First-principles data

BaGaPO (space group P3m1)
functional: r2SCAN
total-energy difference E(nonpolar reference) − E(polar): 382 meV per atom

Cu₂ZnSnS₄ (space group Pmn2₁)
functional: r2SCAN
total-energy difference E(nonpolar reference) − E(polar): 177 meV per atom

InVO₂(SeO₃)₂ (space group Pm)
functional: r2SCAN
total-energy difference E(nonpolar reference) − E(polar): 103 meV per atom

BaInAs (space group P3m1)
functional: r2SCAN+rVV10
total-energy difference E(nonpolar reference) − E(polar): 111 meV per atom